Crystal, Symmetry, Theory, Result
LaRhGe₃, Fmm2, r²SCAN, lattice parameter along the a axis 6.273 Å; lattice parameter b 6.276 Å; unit-cell parameter c 10.08 Å; ρ 7.693 g/cm³; average nearest-neighbor distance 2.589 Å; mean interatomic distance between rhodium and its 5 nearest neighbouring atoms 2.439 Å
Zn2SnSiO6, R3, N12-SX, calculated energy band gap 4.2 eV